First-principles data

r2SCAN with HSE06 band edges predicts that the arsenic interstitial (As_i) in anatase (TiO2) (at the chemical-potential limit giving the lowest formation energy, Δμ(As) = 0 eV (elemental reference)) (remark: a lower state may be missing; an unsure finite-size correction; not checked against measurements) has a charge-state +5 formation energy (E_F at the VB maximum) of -11.49 eV and a formation energy (E_F = E_g/2) of -2.41 eV.
B2GP-PLYP-D3(BJ)//ωB97X-D3(BJ) gives gaseous GaCl3(PMe3) (name: trichloro(trimethylphosphine)gallium) (remark: not checked against measurements) a VIE of 9.86 eV, an adiabatic ionisation potential (AIP) of 9.10 eV, an EA (adiabatic) of 0.49 eV and a vertical detachment energy of the anion of 2.30 eV.
r2SCAN predicts that an In atom (bonded to 5 O; 3.99 Å from the defect) at an O vacancy holding two H (charge +2; as one H on metal and a hydroxyl; the missing O was bonded to 2 In and 2 Zn; nearest metals Zn at 1.9 Å, Zn at 2.0 Å, In at 2.3 Å, In at 2.7 Å and Ga at 3.5 Å) in low-density non-crystalline InGaZnO4 (mass density 5.24 g/cm³) (remark: not checked against measurements; a learned potential made the glass; without the cell's charged background, about 0.2 eV higher per unit of positive charge; with the core hole its sign may differ) has an initial-state In 1s core-level shift (CLS) from the mean In binding energy in the defect-free film of 0.04 eV and an initial-state In 1s core-level binding energy shift relative to the same atom in the defect-free structure of 0.57 eV.
rev-vdW-DF2 gives solid Al(C2H6Te)Cl3 (C2H6Te has SMILES C[Te]C) (molecular crystal, space group Pbcm, 4 formula units per primitive cell) a mean r(Al–Cl) of 2.148 angstrom, a mean r(Al–Te) of 2.711 angstrom, a shortest intermolecular chlorine–hydrogen contact distance of 2.81 angstrom, a shortest intermolecular chlorine–carbon contact distance of 3.46 angstrom, a minimum intermolecular C–C distance of 3.57 angstrom and a shortest intermolecular tellurium–aluminum contact distance of 4.00 angstrom.